{"compound": "SnIn4HgS8", "space_group": "R3m", "method": "r²SCAN", "width of hyperbolic range [eV]": 0.00, "mean interband ε2 from 800 to 2500 nm": 1.4}
{"compound": "W6V5Nb", "space_group": "Immm", "method": "r²SCAN", "width of hyperbolic range [eV]": 0.00, "mean interband ε2 from 800 to 2500 nm": 29}
{"compound": "La2AuSn8", "space_group": "P4/mmm", "method": "r²SCAN", "width of hyperbolic range [eV]": 0.00, "mean interband ε2 from 800 to 2500 nm": 70}
{"compound": "CuNi3Ca4", "space_group": "Pmm2", "method": "r²SCAN", "width of hyperbolic range [eV]": 0.00, "mean interband ε2 from 800 to 2500 nm": 28}
{"compound": "In2Mg2Sr", "space_group": "P4/nmm", "method": "r²SCAN", "width of hyperbolic range [eV]": 0.00, "mean interband ε2 from 800 to 2500 nm": 24}
{"compound": "BaMgAg", "space_group": "P-62m", "method": "r²SCAN", "width of hyperbolic range [eV]": 0.00, "mean interband ε2 from 800 to 2500 nm": 34}
{"compound": "Ga4CuIr3", "space_group": "I4/mmm", "method": "r²SCAN", "width of hyperbolic range [eV]": 0.00, "mean interband ε2 from 800 to 2500 nm": 32}
{"compound": "Ga7NiSr2", "space_group": "P-4m2", "method": "r²SCAN", "width of hyperbolic range [eV]": 0.00, "mean interband ε2 from 800 to 2500 nm": 26}